amorphous oxide with a metal composition of In:Ga:Zn = 1:4:1, Ga atom (bonded to 5 O; 3.68 Å from the defect) at interstitial H (charge -1; as a hydroxyl; nearest metals Ga at 2.4 Å, Ga at 2.5 Å, In at 2.6 Å, Ga at 2.7 Å and In at 2.9 Å) by LAK on r2SCAN geometries (remark: such values missed their lab check; a learned potential made the glass; metals trap two of the electrons, and in HSE06 such forms are almost never as stable as charge +1; includes a lasting rearrangement of the glass) -> NQCC C_Q for Ga-71 11.6 MHz
the gas-phase dissociative ionization e⁻ + IrMeCl → IrCl + CH3⁺ + 2 e⁻ by ωB97M-V//ωB97X-D3(BJ) (remark: not checked against measurements; a ground state's spin is unsure) -> minimum energy thermochemically required for the reaction at 0 K 12.33 eV
c-Si, point defect Ir(i), total spin moment of 1 μB in the 0 charge state and 0 μB in the -1 charge state by DFT-HSE06 -> mass-weighted displacement ΔQ between charge states 0 and -1 3.84 amu^½ Å, largest atomic displacement between the 0 and -1 charge states 0.25 angstrom
Co single atom + V_S(top) + V_S(bottom), nearest pair, in free-standing 1T-PtS2 monolayer by RPBE on r2SCAN+rVV10 geometries (remark: the same calculation in r2SCAN+rVV10 missed its lab check; the saddle is unconfirmed; the empty opening is metastable) -> energy of the transition state for crossing the sheet, with the free atom as zero -2.41 eV, transition-state energy for passing through the sheet, relative to an adatom on the pristine sheet -0.68 eV
low-density non-crystalline InGaZnO4 (mass density 5.24 g/cm³), O atom (bonded to 2 In and 1 Ga; 2.88 Å from the defect) at interstitial H (charge -1; as a hydroxyl; nearest metals Ga at 2.5 Å, In at 2.8 Å, Zn at 3.1 Å, Ga at 3.2 Å and Zn at 5.4 Å) by LAK on r2SCAN geometries (remark: such values missed their lab check; a learned potential made the glass; it may ionize in a larger cell; metals trap two of the electrons, and in HSE06 such forms are almost never as stable as charge +1; includes a lasting rearrangement of the glass) -> C_Q(¹⁷O) 3.69 MHz
reaction 14 CuAl2(s) + Cu(P(CH3)3)(acac)(g) → 2/3 Al2O3(s) + 8/3 Al4C3(s) + 15 CuAl(s) + AlP(s) + 8 H2(g), acac: acetylacetonate by RPBE//rev-vdW-DF2 (remark: this method missed its lab check, putting depositions too far uphill) -> E_elec(products) − E_elec(reactants) -4.78 eV, Gibbs free energy change at 200 °C for gaseous reactants and products each at 1 bar -9.00 eV, Gibbs free energy change at 300 °C for gaseous reactants and products each at 1 bar -9.51 eV, Gibbs free energy change at 400 °C for gaseous reactants and products each at 1 bar -10.02 eV
free pair of neutral hydrogen and molybdenum atoms, lowest electronic state found, interaction energy divided by the bare nuclear Coulomb repulsion by scalar-relativistic r2SCAN (remark: not checked against measurements) -> screening function at an interatomic distance of 0.25 Å 0.230, screening function at an interatomic distance of 0.3 Å 0.192, screening function at an interatomic distance of 0.35 Å 0.161, screening function at an interatomic distance of 0.4 Å 0.135, screening function at an interatomic distance of 0.45 Å 0.112, screening function at an interatomic distance of 0.5 Å 0.0925
the gas-phase insertion TiI4 + SiH2 → Ti(SiH2I)I3 by PBE0-D3(BJ) on a saddle from the learned potential OrbMol-v2 (remark: not checked against measurements; DFT didn't confirm this saddle) -> E_el(TS) − E_el(separated reactants) for singlet step 2 of 2 -192.4 kJ/mol
glassy GeS2, reaction Ge-S + HF → Ge-F + H-S of one molecule with one Ge-S bond, reactant geometry with the molecule by one typical bond, r(Ge–S) = 2.23 Å, θ(Ge–S–Ge) = 109°, CN(attacked Ge) = 4 S, CN(leaving S) = 2 Ge by r2SCAN+rVV10 (remark: a learned potential made the glass) -> d(Ge–S) between the attacked and leaving atoms 2.25 angstrom, distance between the attacked Ge and the F of the molecule 4.49 angstrom, internuclear distance r from the transferred H to the F of the attacking molecule 0.95 angstrom, distance of the transferred hydrogen atom from the leaving sulfur atom 2.16 angstrom
rutile TiO2/HfO2 (001) superlattice, 1 and 1 cation planes in turn, stress-free, space group Cmm2, the ideal rutile cell's axes a ≤ b by DFT (LDA) (remark: not checked against measurements; undoped rutile TiO2 comes out much too soft) -> mean polar displacement Δ_Ti along a 0.000 angstrom, average Ti polar off-centering along b 0.000 angstrom, average Ti polar off-centering along c 0.195 angstrom
amorphous Si3N4 with 4.3×10¹⁴ cm⁻² NH2 and 4.3×10¹⁴ cm⁻² NH, reaction N-H* + Ru(EtCp)(dmpd) → N-Ru(dmpd)* + EtCpH (Ru(EtCp)(dmpd) = (2,4-dimethylpentadienyl)(ethylcyclopentadienyl)ruthenium) at a full inhibitor layer of acetylacetone (enol) (bound by Hacac + NH2* → C5H7O2* + NH3; 3.4 per nm²), less one molecule per cell,, surface cell area 1.16 nm², p = 10 Pa by transition-state theory on r2SCAN+rVV10 (remark: not checked against measurements; a spectator ligand has slipped on or left its metal; crowded by its periodic images; its edge-sharing tetrahedra may be unusually reactive; one patch of a glass that a learned potential made; the slab has a lower form; with estimated vibrations) -> common logarithm of the net per-site reaction rate in s⁻¹ at 150 °C, competition from other reactions ignored -33.5, common logarithm of the net per-site reaction rate in s⁻¹ at 250 °C, competition from other reactions ignored -27.6, common logarithm of the net per-site reaction rate in s⁻¹ at 350 °C, competition from other reactions ignored -23.6
quartz (SiO2) [P3_221, trigonal], H(i)–F(i), total magnetic moment 1 μB for q = +1 and 0 μB for q = 0, metastable configuration at q = +1 by HISS (remark: from an extrapolated curve; such values missed their lab check) -> Franck–Condon energy E_FC in final charge state +1, from the ground-state geometry of initial charge state 0 1.52 eV, S (q = +1, from the q = 0 geometry) 43
stack of La-doped HfO2/SiO2 on Si(001), interface 4, the lower (001) face of Si against SiO2 by TASK (remark: one small model of the interface; the same calculation in HSE06 missed its lab check) -> valence band discontinuity, E_v(Si) − E_v(amorphous SiO2) 3.47 eV, height of the amorphous SiO2 conduction band edge above that of Si 4.03 eV
oxygen-doped wurtzite GaN (12.5% of the anion sites) with 4.17% compensating cation vacancies, σ = 0, Ga46N42O6 supercell by DFT-PBEsol (remark: not checked against measurements) -> longitudinal acoustic velocity along c (open circuit) 7.67 km s⁻¹
gas-phase dissociative ionization e⁻ + InH(NMe2) → In(NMe2)⁺ + H + 2 e⁻ by CCSD(T)//ωB97X-D3(BJ) (remark: not checked against measurements) -> minimum energy thermochemically required for the reaction at 0 K 7.98 eV
net ALD reaction MoCl4(g) + 4/3 Si3H8(g) → MoSi2(s) + 16/3 H2(g) + 2 SiCl2(g) by RPBE//rev-vdW-DF2 (remark: this method missed its lab check, putting depositions too far uphill) -> E_elec(products) − E_elec(reactants) -1.14 eV, Gibbs free energy change at 200 °C for gaseous reactants and products each at 1 bar -3.92 eV, Gibbs free energy change at 300 °C for gaseous reactants and products each at 1 bar -4.44 eV, Gibbs free energy change at 400 °C for gaseous reactants and products each at 1 bar -4.95 eV
monoclinic (P21/c) ZrO2, clamped to the polar phase's (011) plane at +3% biaxial strain, in its own lowest orientation by DFT-r2SCAN (remark: not checked against measurements) -> mean static dielectric constant at fixed strain 22.7, static permittivity normal to the film (at fixed strain, with its long axis at about 45° to the film's normal, its twofold axis in the film's plane and the normal within its obtuse angle) 23.2, mean optical dielectric constant 5.07, smallest principal component of the clamped static dielectric tensor 19.1, intermediate principal value of the clamped static dielectric tensor 24.2, largest principal static ε_r at constant strain 24.8
Ge:Hf0.5Zr0.5O2, monoclinic P21/c, with Ge on 6.25% of cation sites and uncompensated V_O on 3.12% of O sites, zero stress, one Hf15Zr15Ge2O62 special quasirandom structure (SQS) by DFT-HSE06 (remark: not checked against measurements) -> mean static dielectric constant at fixed strain 18.5, mean optical dielectric constant 4.47, smallest principal component of the clamped static dielectric tensor 16.2, intermediate principal value of the clamped static dielectric tensor 19.0, largest principal static ε_r at constant strain 20.3
beta-IrSn4, relaxed using the r2SCAN functional by DFT-PBEsol -> specific Sharvin conductance, (001) plane 0.285 ×10¹⁵ S/m², specific Sharvin conductance, (100) plane 0.335 ×10¹⁵ S/m², specific Sharvin conductance, (110) plane 0.343 ×10¹⁵ S/m², specific Sharvin conductance, (101) plane 0.338 ×10¹⁵ S/m², specific Sharvin conductance, (111) plane 0.343 ×10¹⁵ S/m²
BHCl on Mo(110) by RPBE//rev-vdW-DF2 (remark: the same calculation in rev-vdW-DF2 missed its lab check) -> formation energy w.r.t. BH3(g) + HCl(g) + H2(g) -2.33 eV
an isolated pair of neutral Fe and Ga atoms, lowest electronic state found, relative to the separate atoms by scalar-relativistic CCSD(T) (remark: not checked against measurements; less sure, as one determinant describes the pair poorly) -> potential energy of interaction with the atoms 1.6 Å apart 5.920 eV
an antiparallel bilayer of HfSe2 on GaSe sliding from AbbA BaC to AbbA CbA stacking, sites lettered from the bottom, anions in capitals, strained to a common lattice by r2SCAN+rVV10 (remark: not checked against measurements; the shear stress is rough) -> peak interlayer shear stress (out of AbbA CbA stacking) 352 MPa
gaseous InCl2(OMe)⁻, doublet, anion of: dichloro(methoxo)indium by ωB97X-D3(BJ) -> Hirshfeld partial charge on indium 0.30 e, charge on each chlorine atom by Hirshfeld partitioning -0.42 e, Hirshfeld charge of the OMe group -0.46 e, Hirshfeld ρ_s(In) 0.73, Hirshfeld atomic spin population of each Cl 0.10, Hirshfeld α − β electron population of the CH3O fragment 0.08
rutile cell of 16 TiO2 formula units with 2 Ti replaced with Al and 1 O atom removed, lowest arrangement found, (110) film strained 50% of the way to the lattice of RuO2, space group Cm by DD-PBE0 on r2SCAN+rVV10 geometries (remark: not checked against measurements; the rutile cell can't hold a distortion that may lower it; for one orientation of the dopants) -> computed bandgap energy 3.36 eV
gas-phase dissociative electron attachment e⁻ + Hf(OMe)4(OH2) → Hf(OMe)4⁻ + H2O by ωB97M-V//ωB97X-D3(BJ) (remark: not checked against measurements) -> minimum energy thermochemically required for the reaction at 0 K 1.21 eV
Al3Ti [I4/mmm], free-standing 1.93 nm thick (001) film, D022 structure, 9 atomic layers, both faces Al-terminated by RPBE on rescaled r2SCAN geometries (remark: not checked against measurements) -> E − E_bulk per atom (0 K, μ of excess atoms set to that of metallic Al) 0.119 eV per atom, surface energy per nominal area at 0 K (excess atoms referenced to Al metal) 1.14 J m-2
the gas-phase dissociation SiF(SH) → Si(SH) + F by PBE0-D3(BJ)//ωB97X-D3(BJ) (remark: not checked against measurements) -> BDE at 0 K 5.91 eV
free pair of neutral technetium and iodine atoms, lowest-energy electronic solution found, vs. two non-interacting atoms by scalar-relativistic ωB97M-V (remark: not checked against measurements) -> potential energy of interaction with the atoms 0.8 Å apart 644.0 eV, potential energy of interaction with the atoms 0.9 Å apart 409.5 eV, potential energy of interaction with the atoms 1 Å apart 267.9 eV, potential energy of interaction with the atoms 1.1 Å apart 177.2 eV, potential energy of interaction with the atoms 1.2 Å apart 117.4 eV, potential energy of interaction with the atoms 1.3 Å apart 78.44 eV
amorphous In-Ga-O with In:Ga = 1:2, In atom (neighbours O at 2.11, 2.17 and 2.23 Å; H at 2.11 Å; nearest metal Ga at 3.19 Å; 2.07 Å from the defect) with the most spin in its sphere at an O vacancy holding one H (charge 0; as H on metal; the missing O was bonded to 1 In and 3 Ga; nearest metals Ga at 2.1 Å, In at 2.1 Å, Ga at 2.3 Å, Ga at 2.4 Å and Ga at 3.3 Å) by HSE06 on r2SCAN geometries (remark: not checked against measurements; a learned potential made the glass; this method's Ga and In couplings were 30 to 70% too small in two measured radicals; the isotropic part lacks core polarization; this form is never the stable one in HSE06) -> ¹¹⁵In Fermi contact hyperfine coupling 7052 MHz, principal value of A(¹¹⁵In) with the smallest magnitude 6971 MHz, principal hyperfine parameter A_ii of ¹¹⁵In (second largest in magnitude) 6972 MHz, largest-magnitude eigenvalue of the In-115 hyperfine matrix 7214 MHz
CuCl surface with (110) orientation, top Cu atom (originally bonded to 3 Cl) carrying 2 CNCH3, A = 1.60 nm² per surface cell by r2SCAN+rVV10 (remark: the whole slab distorted, so it may not be the real surface) -> Bader charge on Cu 0.61 e, Q_Bader(ligands, total) 0.02 e, outward atomic displacement of Cu 1.54 angstrom, length of the shortest bond between Cu and a surface atom 2.32 angstrom, number of remaining Cu–surface bonds 1
pyridine adsorbed on a free monolayer of h-BN, coverage 0.74 × 10¹⁴ cm⁻², molecular state by HSE06-D3//r2SCAN+rVV10 (remark: not checked against measurements) -> adsorption energy (negative if bound) -0.47 eV
the reaction SiCl2OC(CH3)(CHC(CH3)(O))* → SiClOC(CH3)(CHC(CH3)(O))* + Cl* on Si-terminated MnP-type RhSi(011) (axes b < a < c) by RPBE//rev-vdW-DF2 -> forward activation barrier from the adsorbed reactant 0.02 eV